Calculations on non-polar orthorhombic (Pbcn) Hf0.5Zr0.5O2 with C on 3.12% of the anion sites and compensating vacancies on 3.12% of the O sites (stress-free, Hf<sub>16</sub>Zr<sub>16</sub>C<sub>2</sub>O<sub>60</sub> SQS supercell, one configuration) with r2SCAN+rVV10 yield an effective coordination number of Hf of 5.6, a mean bond length of Hf of 2.086 Å, an effective coordination number of Zr of 5.7, a mean bond length of Zr of 2.098 Å, an effective coordination number of O of 2.9 and a mean bond length of O of 2.089 Å.